First-principles data

a collision-limit estimate on r²SCAN-D4//PBE0-D3(BJ) run on gas-phase reaction MoF5(hmds) → MoF5 + hmds, hmds: bis(trimethylsilyl)amido (remark: not checked against measurements) finished: log10(k∞,max/s⁻¹) at 200 °C = -6.7, log10(k∞,max/s⁻¹) at 300 °C = -1.7, log10(k∞,max/s⁻¹) at 400 °C = 1.7
LAK + Boltzmann transport run on Al-terminated CsCl-type RuAl(100) with one adsorbed N atom per cell, 142 Å² surface cell (remark: the same calculation in r2SCAN missed its lab check on pure metals; a wider cell would probably scatter more) finished: non-specularity 1 − p of electron scattering (0 if specular) = 0.206, slope of film resistivity versus inverse thickness per surface, thick-film limit = 1.69 μΩ cm nm, diffuse scattering cross section per defect = 27.2 Å², excess ρ·t over the clean surface for a normalized defect density of 1 nm⁻² = 2.24 μΩ cm nm
B2GP-PLYP-D3(BJ)//ωB97X-D3(BJ) run on gas-phase dissociative ionization e⁻ + MnCp(OH) → MnCp + OH⁺ + 2 e⁻ (remark: not checked against measurements) finished: thermochemical threshold at 0 K = 17.08 eV
rev-vdW-DF2//r²SCAN+rVV10 run on (10-10) surface of fluorinated wurtzite-type ZnO, 11.9 F atoms/nm², reaction Zn* + 2 F* + 2 SiH4(g) → Zn vacancy + ZnH2(g) + 2 SiH3F(g) at a top Zn atom (originally bonded to 4 F and 1 O), 1.34 nm² cell (remark: r2SCAN+rVV10 missed its lab check on which materials etch; the surface is metastable, as it has a lower form) finished: overall ΔE per removed atom = 1.00 eV
r2SCAN meta-GGA run on amorphous InGaZnO4 of low density (5.24 g/cm³), Ga atom (bonded to 4 O; 3.73 Å from the defect) at interstitial H (charge +1; as a hydroxyl; nearest metals Ga at 2.4 Å, Zn at 2.5 Å, Ga at 2.7 Å, Ga at 3.4 Å and Zn at 3.5 Å) (remark: such values missed their lab check; a learned potential made the glass) finished: NQCC C_Q for Ga-71 = 7.1 MHz, η_Q = 0.46
HSE06 on r²SCAN geometries run on amorphous Ga2O3, O atom (bonded to 3 Ga at 1.80 to 2.02 Å), defect-free, quenched sample 3 (remark: such values missed their lab check; a learned potential made the glass) finished: NQCC C_Q for ¹⁷O = 5.26 MHz
a collision-limit estimate on ωB97M-V//PBE0-D3(BJ) run on gas-phase reaction [Ca(NEt2)2]2 → 2 Ca(NEt2)2 (remark: not checked against measurements) finished: log10(k∞,max/s⁻¹) at 200 °C = -4.4, log10(k∞,max/s⁻¹) at 300 °C = 0.1, log10(k∞,max/s⁻¹) at 400 °C = 3.1
r2SCAN meta-GGA run on antipolar orthorhombic (Pbca) Hf0.5Zr0.5O2 with Gd on 6.25% of the cation sites and compensating vacancies on 1.56% of the O sites, clamped to the polar phase's (001) plane at +3% biaxial strain, in its own lowest orientation, one quasi-random Hf15Zr15Gd2O63 cell (remark: not checked against measurements; 4f levels left out) finished: calculated electronic band gap (counting any defect levels) = 4.2 eV
ωB97M(2)//PBE0-D3(BJ) run on gas-phase reaction GeH3(OiPr) → GeH2(OiPr) + H finished: reaction enthalpy for bond cleavage at 298 K = 346.5 kJ mol⁻¹
DFT (PBEsol) run on cubic nickel (Ni) (Fm-3m, cubic), atomic O adsorbate on the (111)-oriented surface, unreconstructed, with the A step (close-packed, with a square microfacet), on the vicinal (557) surface with terraces 12.0 Å wide, one O per 7.3 Å of step, with O in the terrace's middle, bonded to 1 Ni of the terrace finished: perpendicular distance d_⊥ above the bulk-terminated terrace = 1.69 Å, minimum O-Ni distance = 1.65 Å
transition-state theory on rev-vdW-DF2//r²SCAN+rVV10 run on TiN (100), bare, reaction C5H13O2Si* → C3H7* + C2H6O2Si* at a full inhibitor layer of trimethoxy(propyl)silane (bound by Si(nPr)(OMe)3 → SiC5H13O2* + CH3O*; 1.7 per nm²), 1.78 nm² cell (remark: r2SCAN+rVV10 missed its lab check on layers' densities and losses; an unconfirmed saddle; the products may lie far above their lowest places; the saddle may be that of another motion; with estimated vibrations) finished: decadic logarithm of the reverse reaction rate constant, k in s⁻¹, at 250 °C = 12.7
PBE0-D3(BJ) run on gas-phase reaction Nb(NMe2)5 + H2O → Nb(NMe2)4(OH) + HNMe2 finished: magnitude of the imaginary vibrational frequency at the first-order saddle point = 388 cm^-1, breaking O-H bond length in the transition state = 1.090 Å, breaking Nb-N bond length in the transition state = 2.241 Å, length of the incipient N-H bond at the first-order saddle point = 1.472 Å, length of the incipient Nb-O bond at the first-order saddle point = 2.355 Å